- interstitial O near the interface of SiO2 on 4H-SiC(11-20), 0.6 Å into the amorphous SiO2 from interface 1, bonded to 2 Si at charge +2, bonded to 2 Si at charge -2: HISS (remark: one site in one model; a metastable level in HSE06; its rebonding leaves an atom further out short of a bond; not converged with the cell's size; its depth differs with its charge; the same calculation in HSE06 missed its lab check) transition level above valence band of 4H-SiC (-1/-2) 2.55 eV